Simulation summary

Within r2SCAN, Ir3Pt9Al4 (Amm2, orthorhombic) is found to have a theoretical density of 17.37 g/cm^3, an average nearest-neighbor distance of 2.601 Å, an a-axis length of 7.848 Å, a length of lattice vector b of 7.688 Å, a lattice parameter c of 7.732 Å and an average distance from the Ir site to its first coordination shell of 2.753 Å.
Mn2FeGa (P4/mmm) was studied in WC, where its formation enthalpy equals 0.0 eV per atom.
MgZn2Te3 (I-4m2, tetragonal) was studied in PBEsol, where its calculated minimum direct energy gap equals 1.446 eV.
KCaHgSb (P-43m, cubic) (lattice fixed to that of KBaHgSb) was studied in PBEsol, where its Voigt–Reuss–Hill shear modulus equals 11.38 GPa, its VRH Young's modulus equals 26.51 GPa, its C11 equals 34.87 GPa, its C12 equals 2.38 GPa and its C44 equals 8.93 GPa.